First-principles data

MACE-MPA-0 (machine-learned potential) run on LiY₂AuO₂Te₂ (space group P4̄m2, #115) finished: formation energy from the elements = -2.1 eV/atom